First-principles data

rev-vdW-DF2 gives a parallel WSi₂N₄ bilayer in the intermediate stacking midway from AbBcBbA BcCaCcB to AbBcBbA CaAbAaC (under a normal load of 1 GPa, stacking sequence read from the bottom, uppercase = anion) (remark: not checked against measurements) an energy (enthalpy) relative to AbBcBbA BcCaCcB stacking of 15.29 meV per unit cell and an interlayer spacing d (between the facing atomic planes) of 2.982 Å. RPBE//r2SCAN+rVV10 predicts that the etch step XeF2(g) → F (on 1 W) + XeF (near the surface, with no covalent bond to it) (XeF2 breaking its Xe-F bond) on bare tetragonal W2N(001), of the β-Mo2N type (surface unit cell of 1.46 nm²) (remark: not checked against measurements; its electronic state is in doubt; the surface is metastable, as it has a lower form) has a ΔE_rxn (separated reactants → product) of -3.70 eV. HSE06 on r2SCAN geometries predicts that a Zn atom (bonded to 5 O; 3.98 Å from the defect) at an O vacancy holding two H (charge 0; as one H on metal and a hydroxyl; the missing O was bonded to 2 In and 1 Ga; nearest metals Ga at 1.9 Å, In at 2.3 Å, In at 2.5 Å, Zn at 3.2 Å and Zn at 3.8 Å) in amorphous phase of In-Ga-Zn-O with 5:1:6 cation stoichiometry (remark: such values missed their lab check; a learned potential made the glass; it may ionize in a larger cell) has an electric quadrupole interaction constant C_Q(⁶⁷Zn) of -29.2 MHz. HSE06 hybrid DFT gives a nearest-neighbor Ga_Si–Liᵢ pair in alpha-quartz silica (charge +1, spin 1/2, about C1 symmetry, nucleus: Si with 4 O at 1.59 to 1.70 Å, 1.7 Å from the atom with the most spin) (remark: HSE06, which gave the structure, may spread the hole too far; the isotropic part lacks core polarization) a ²⁹Si a_iso of 30.8 MHz and an anisotropic HF interaction constant b for ²⁹Si (defined by A∥ = a + 2b) of 0.68 MHz.